Calculated properties

compound, space group, method, result, experimental value
monoclinic RaCr(PO₄)₂, C2/m, r2SCAN+U shifted to the HSE06 gap, index of refraction at 589 nm along a principal axis tilted 37° from a 1.75; principal refractive index at 589 nm (axis inclined 43° to c) 2.11; index of refraction for b-polarized light (589 nm) 2.17, -
trigonal Fe₅Sn, P-3m1, r2SCAN, total magnetic moment per atom 2.2 μB per atom, -
monoclinic C₆H₄BrNO₂, P2₁/c, r2SCAN+rVV10, avg. Bader charge (C) 0.46 e; avg. Bader charge (H) 0.25 e; avg. Bader charge (O) -1.23 e; avg. Bader charge (N) -1.33 e; avg. Bader charge (Br) 0.00 e, -
hexagonal Mg₃RhIr₂Ga₃, P-62m, r2SCAN, atomic volume 15 Å3/atom, -
orthorhombic Ba₂AuSi, Cmcm, r2SCAN, PDOS(E_F) of barium 5d orbitals per eV per atom of Ba 0.66; PDOS(E_F) of gold 5d orbitals per eV per atom of Au 0.023; PDOS(E_F) of silicon 3p orbitals per eV per atom of Si 0.31, -
cubic Ra₂EuWO₆, Fm-3m, r2SCAN, real part of the relative permittivity at 633 nm 3.3; ε_2 at 633 nm 0.00, -
tetragonal HfNi₅As, P4/mmm, r2SCAN, real part of the relative permittivity at 633 nm 6.1; ε_2 at 633 nm 31, -
Zr6RuSb2, P-62m, r2SCAN, reflectance (λ = 450 nm) 48 %; reflectance (λ = 550 nm) 53 %; reflectance (λ = 633 nm) 54 %; reflectance (λ = 650 nm) 54 %, -
tetragonal LaCeS₂F₂, P4mm, r2SCAN, total magnetic moment per atom 0.2 μB per atom, -
rhombohedral RbBiCu₂Cl₆, R-3, r2SCAN+rVV10, enthalpy of formation -1.2 eV/atom, -
monoclinic BaPoO₃, P2₁/m, r2SCAN+SOC, valence-band spin splitting 0.00 meV; coefficient α of the SOC-induced valence-band spin splitting 0.00 eV Å; CB spin splitting 0.00 meV; conduction band spin splitting parameter α_c 0.00 eV Å, -
monoclinic C₂₀H₁₈FeO, P2₁, HSE06, calculated direct gap E_g^dir 4.04 eV; bandgap calculated with spin–orbit coupling (SOC) 4.01 eV, -
tetragonal Zr₃Ru₂, P4/mmm, r2SCAN, real part of the relative permittivity at 633 nm 3.0; ε_2 at 633 nm 26, -
rhombohedral La₃ZnN, R-3c, r2SCAN+rVV10, absolute value of eQV_zz/h at the zinc nucleus 7.46 MHz; highest-frequency Zn NQR line 2.24 MHz; electric field gradient (EFG) V_zz at nitrogen nuclei 0.43 ×10²¹ V/m²; N-site field-gradient asymmetry parameter 0.00; absolute value of eQV_zz/h at the nitrogen nucleus 0.211 MHz; highest-frequency N NQR line 0.158 MHz, -
rhombohedral K₃CeBi₃S₈, R-3m, r2SCAN+rVV10, electric field gradient (EFG) V_zz at bismuth nuclei -4.29 ×10²¹ V/m²; Bi-site field-gradient asymmetry parameter 0.75; absolute value of eQV_zz/h at the bismuth nucleus 43.7 MHz; highest-frequency Bi NQR line 6.95 MHz, -
LaSbS2Br2, P21/c, HSE06, calculated band gap 3.0 eV, -
monoclinic Hg₃SbBr₃, Pm, r2SCAN+rVV10, enthalpy of formation -0.4 eV/atom, -
orthorhombic Pd₂HfGe, Cmcm, r2SCAN, absolute value of eQV_zz/h at the hafnium nucleus 619 MHz; highest-frequency Hf NQR line 128 MHz; electric field gradient (EFG) V_zz at germanium nuclei -1.85 ×10²¹ V/m²; Ge-site field-gradient asymmetry parameter 0.52; absolute value of eQV_zz/h at the germanium nucleus 8.78 MHz; highest-frequency Ge NQR line 1.43 MHz, -
C14H18Cl2N2Pt, P21/c, r2SCAN+rVV10, atomic volume 10 Å3/atom, -
rhombohedral HfPd₃, R-3m, r2SCAN, Fermi-level density of states 0.27 per eV per atom, -
Zr7Co2Pt2, Imm2, r2SCAN, enthalpy of formation -0.5 eV/atom, -
rhombohedral Ba₂La₂NiTe₂O₁₂, R-3, r2SCAN+U, paramagnetic Curie temperature θ_p -42 K, -
Hf2ZrNi4Bi2Sb2, I-42m, r2SCAN, atomic volume 21 Å3/atom, -
Rb2Na2GeS4, C2/c, r2SCAN+rVV10, hole mass m_h at 2 degrees from [101] 1.4 mₑ; hole mass m_h at 9 degrees from [10−1] 3.4 mₑ; effective mass of holes in the b direction 9.1 mₑ, -
hexagonal Ti₆FeGa₂, P-62m, r2SCAN, L* 77; CIELAB a* -1; b* coordinate in CIELAB colour space 3; chroma C* 3, -
R-Nb₂O₅, C2/m, GW (G₀W₀@r2SCAN), calculated band gap 4.1 eV, Nb2O5 (amorphous): band gap 3.4 eV
Pa3Pd2Si4, C2/m, r2SCAN, n(Pa 6d) per atom summed over filled states 3.2; occupied Pa 6d band centre relative to E_F -2.89 eV; n(Pa 5f) per atom summed over filled states 1.5; occupied Pa 5f band centre relative to E_F -1.24 eV; n(Pd 4d) per atom summed over filled states 9.1; occupied Pd 4d band centre relative to E_F -4.40 eV, -
orthorhombic SrMgIn, Pnma, r2SCAN, C44 32.1 GPa; C55 15.0 GPa; C66 19.8 GPa, -
tetragonal Ac₂CuO₄, I4/mmm, r2SCAN, absolute local spin moment on Cu including SOC 0.50 μB, -
orthorhombic Cs₃TaS₄, Pnma, r2SCAN, band gap E_g neglecting spin-orbit coupling (r2SCAN) 3.30 eV, -
orthorhombic ScZrNiCu, Amm2, r2SCAN, n(Cu 3d) per atom summed over filled states 9.6; occupied Cu 3d band centre relative to E_F -3.71 eV, -
Sr2Rh4GeAs3, P-4m2, r2SCAN, reflectance (λ = 450 nm) 43 %; reflectance (λ = 550 nm) 50 %; reflectance (λ = 633 nm) 53 %; reflectance (λ = 650 nm) 54 %, -